Calculated properties

Crystal  Symmetry  Functional  Binding energy E$_b$ of the lowest-energy direct exciton [eV]  E$_{opt}$ (first bright exciton) [eV]  E$_{onset}$ (α = 10 μm⁻¹) [eV]  Reflectance at 589 nm [%]  n at 589 nm
Ti$_2$SiGeO$_8$  I$\bar{4}$m2, no. 119  HSE06+BSE  0.596  3.893  3.835  16.50  2.368